Calculated properties

a polar o-phase (Pca21) ZrO₂ (101) film with 4 layers of metal ions and vacuum on both sides (polar axis along c, 1×2 supercell, 1 O²⁻ transferred from the negative to the positive surface per 74 Å²) was studied in HSE06 on r²SCAN+rVV10 geometries (remark: not checked against measurements; the bare film is only metastable; it may have no barrier to the lower form; only metastable), where its total-energy difference from the pristine slab per charge pair introduced at the surfaces (negative = stabilizing) equals -0.314 eV and its ionisation energy change ΔIE from the bare film (bulk band-edge reference, two-face average) equals 0.54 eV.